With r2SCAN, we obtain for Al diffusion along the Σ11 (332)[1-10] symmetric tilt grain boundary in fcc Cu (remark: this method missed its lab check; may depend on the cell's width) a change in diffusion activation energy from bulk to boundary (direction of lowest activation energy) of -0.66 eV and an Ea,gb(min) − Ea,bulk + ΔE_seg of -0.78 eV.
Calculations on Ge self-diffusion along the Σ9 (221)[1-10] symmetric tilt grain boundary in diamond-cubic Ge (charge 0) with DD-PBE0 (remark: not checked against measurements; its electronic state is unsure; a filled level lies in the conduction band, so the defect's own charge may not be the cell's) yield a change in diffusion activation energy from bulk to boundary (direction of lowest activation energy) of -0.11 eV.
With PBEsol, we obtain for Si self-diffusion along the Σ9 (114)[1-10] symmetric tilt grain boundary in diamond-cubic Si (Q = 0) (remark: not checked against measurements; a filled level lies in the conduction band, so the defect's own charge may not be the cell's; not relaxed in its magnetic state) a change in diffusion activation energy from bulk to boundary (direction of lowest activation energy) of -1.46 eV.
With PBEsol, we obtain for F diffusion along the coincidence interface of Rh(111) with bcc Ta(110) (commensurate 6:5 supercell, rotated 19.5°, with Ta strained -0.4%/-2.4%) (remark: the same calculation in r2SCAN missed its lab check; an idealized interface; metastable, as the host can rebuild around the defect; may depend on the cell's width; the defect probably lies lower away from the interface) a change in diffusion activation energy from bulk to boundary (direction of lowest activation energy) of -1.95 eV and an Ea,gb(min) − Ea,bulk + ΔE_seg of -3.48 eV.